DFT results

| compound | system | method | remark | result |
|---|---|---|---|---|
| substitutional As on the Ge/Si site at the C49-TiSi<sub>2</sub>(010)/Si<sub>0.5</sub>Ge<sub>0.5</sub>(001) interface | 1.62×10¹⁴ cm⁻² | DFT (r2SCAN) | an idealized interface; this method failed its lab check | site energy of the impurity at a bulk Si lattice site in C49-TiSi<sub>2</sub> with respect to the main interface site 1.42 eV |
| interstitial fluorine impurity at the interface between Al(001) and Ge(001) | 1.55×10¹⁴ cm⁻² | hybrid DFT (HSE06) | another sort of site lies lower; a lone dopant may differ; an idealized interface; the same calculation in r2SCAN failed its lab check | energy of an interstitial in Ge away from the interface, relative to the main interface site 1.92 eV; E(interstitial at interface) − E(main interface site) 0.00 eV; relative total energy with the impurity replacing an interfacial Al atom, main interface site as zero -0.10 eV; energy of an interstitial in Al away from the interface, relative to the main interface site 0.97 eV |